Within RPBE+D3, ordered Ga$_{0.5}$Al$_{0.5}$Sb [Cm] (+3% uniaxial strain along [010]) is found to have a calculated energy band gap of 0.42 eV.

the cadmium zinc sulfide Cd$_5$ZnS$_6$ [R3] (-1% biaxial strain in the (0001) plane) was studied in Stillinger-Weber (force field), where its average volume per atom equals 23.6 A^3/atom.

the zirconium molybdenum nitride ZrMoN$_2$ [P$\bar{6}$m2] was studied in PET-OMat-S (machine-learned potential), where its average volume per atom equals 10.9 A^3/atom.

Within DFT-PBEsol, the silver niobium phosphide AgNbP$_2$ [R$\bar{3}$m] is found to have an average volume per atom of 16.4 A^3/atom.